- AgB3O5 [Pna21]: r²SCAN ΔHf -2.2 eV/atom
- MgCdTe2 [R-3m]: r2SCAN+rVV10 G 28 GPa, tensile modulus 72 GPa
- Sb2AsS2 [C2/m]: HSE06 computed energy gap 0.7 eV
- Hg2Hf2Zr2N3 [P-3m1], (0001) surface, slab: large: BEEF-vdW, on RPBE's structures E_ads(O) from BEEF-vdW 1.74 eV
- Pt₂Co [R3̄m, rhombohedral]: r²SCAN G 81 GPa, tensile modulus 217 GPa
- HgAgTi₆ [Pm3̄, cubic]: r2SCAN+rVV10 bulk modulus K 127 GPa
- Mg4NiRh6As6 [Im-3m]: r²SCAN maximum on-site magnetic moment 0.53 Bohr magnetons, spontaneous magnetization 0.00 T, modulus of the electron spin polarization P(EF) 0.00 %, magnetic energy difference ΔE = E_other − EFM (lowest-energy other order) -8 meV per magnetic atom
- Al₃BC [R3m, rhombohedral]: r²SCAN mass per unit volume 2.83 g/cc, energy relative to competing phases 48 meV per atom, E_coh per atom 5.07 eV/atom
- Al₂OsFeTa₂ [Cmcm, orthorhombic]: r²SCAN G 112 GPa, tensile modulus 285 GPa
- B₃ON₂F [P2₁, monoclinic]: HSE06 computed minimum direct band gap 6.28 eV
- AlCuCs₂Cl₆ [C2/c, monoclinic]: r²SCAN stabilisation energy of the self-trapped hole relative to the delocalised hole 1.16 eV, separation between the STH level and the top of the valence band 2.23 eV
- ordered In₁.₅Ga₀.₅O₃ [R3, rhombohedral]: r²SCAN mass per unit volume 7.13 g/cc, energy relative to competing phases 43 meV per atom, E_coh per atom 4.58 eV/atom
- Nb₆In₅MgO₂₄ [P1̄, triclinic]: r²SCAN volume 12 Å3/atom
- Li₄NH [I4₁/a, tetragonal]: HSE06 computed minimum direct band gap 3.41 eV
- KHC₂O [P1, triclinic]: HSE06 computed minimum direct band gap 0.71 eV
- Na5TaWS8 [P-4]: r²SCAN net magnetic moment μ 0.0 μB per atom